Calculated properties

formula	space group	system	functional	remark	ionization potential (IP) [eV]	observed
BiSbSe$_2$Te	-	2D form	PBE	-	5.55	-
2H β-GaSe	-	2D form, 2-layer	HSE06@PBE	-	5.88	GaSe (phase not stated): ionisation energy 5.4 eV
zinc-blende Si$_{0.5}$Ge$_{0.5}$ (110)	F-43m	film thickness: 4.0 Å, termination: H	PW91	-	5.05	-
ScGaN2	P3m1	(11-20) surface, 6.7 Å film	PBEsol	-	4.50	-
Se$_2$Sn	-	2D form, at an in-plane biaxial strain of +1.5%	PBEsol	-	6.12	-
GeO$_4$Ti (010)	Cmmm	film thickness 9.8 Å	PBE	-	7.44	-
S$_2$Si	-	thin (110)-oriented layer, thickness ≈ 10 Å, Se substituted for the outermost S	PBE	-	6.33	-
beta-Si3N4	P63/m	(0001) surface, 5.9 Å film	PBE	-	6.14	-
Cs$_2$O (11-20)	R-3m	film thickness 10.7 Å	PBE	-	2.11	-
GaPSe$_4$ (100)	I-4	film thickness 12.0 Å	revPBE	-	5.41	-
BeCl$_2$	P-3m1	2D form, 2-layer	r²SCAN+D4	-	8.00	-
ordered Ga$_{0.75}$Al$_{0.25}$N (11-20)	P3m1	film thickness 6.3 Å	LDA	-	6.21	-
cubic Na$_2$S (111)	-	film thickness 11.3 Å	PBE+D3	-	3.74	-
ordered Cd$_{0.5}$Hg$_{0.5}$Se (11-20)	P3m1	film thickness 4.4 Å	PBE	-	5.71	-
wurtzite SZn (11-20)	P6$_3$mc	film thickness 3.8 Å	HSE06@PBE	-	7.19	SZn (phase not stated): ionisation energy 7.5 eV
In3TeSeS	Cm, No. 8	nanosheet, 1 layer thick	PBE+D3(BJ)	doubtful	5.72	-
IPZn$_2$	R3m	2D form, 2-layer	HSE06@PBE	doubtful	5.04	-
rock-salt OZn (001)	Fm-3m	film thickness 14.9 Å	PBEsol	-	5.17	OZn (P63mc): ionisation energy 8 eV (approximate)
γ-Y2Si2O7	P21/c	(010) surface, 10.8 Å film	rev-vdW-DF2	-	6.61	-
ordered RbCl$_{0.5}$I$_{0.5}$ (110)	P4/mmm	film thickness 8.8 Å	HSE06@PBE	-	5.90	-
rutile GeO$_2$ (001)	-	film thickness 7.3 Å	SCAN	-	7.51	-
HfO$_2$	-	thin (010)-oriented layer, thickness ≈ 8 Å, Ti substituted for the outermost Hf	PBE	-	4.80	-
As$_2$Ga$_3$P (010)	Imm2	film thickness 12.0 Å	PBE	-	4.99	-
ferroelectric LiNbO3	R3c	(11-20) surface, 10.3 Å film	PBE	-	6.95	-